At the r2SCAN meta-GGA level, FrLi$_2$H$_3$ [No. 63] shows a CBM effective mass of 0.46 mₑ.
At the r2SCAN meta-GGA level, Ag$_3$OF [No. 14] shows a CBM effective mass of 1.10 mₑ.
At the r2SCAN meta-GGA level, Ba$_4$CaTi$_5$O$_{15}$ [No. 123] shows a CBM effective mass of 0.75 mₑ.
At the r²SCAN+rVV10 level, TlLaBr [No. 164] shows a CBM effective mass of 0.73 mₑ.
According to r²SCAN+rVV10, FrMg$_4$P$_3$ [No. 123] has a CBM effective mass of 0.35 mₑ.
At the r2SCAN meta-GGA level, pyrochlore Pb$_2$Rh$_2$O$_7$ shows a CBM effective mass of 1.90 mₑ.
According to r²SCAN+U+rVV10, VI2 [R-3m] has a CBM effective mass of 2.90 mₑ.
At the r2SCAN meta-GGA level, potassium dimolybdate [No. 12] shows a CBM effective mass of 9.00 mₑ.
At the r²SCAN+rVV10 level, C$_4$H$_4$Al$_2$Br$_6$N$_2$ [No. 14] shows a CBM effective mass of 17.00 mₑ.
At the r2SCAN meta-GGA level, Rb$_2$Ca(SeO$_3$)$_2$ [No. 166] shows a CBM effective mass of 2.30 mₑ.
According to r²SCAN+U+rVV10, LiNiCl$_4$ [No. 2] has a CBM effective mass of 2.70 mₑ.
According to r2SCAN meta-GGA, Ag$_3$NbO$_4$ [No. 31] has a CBM effective mass of 1.50 mₑ.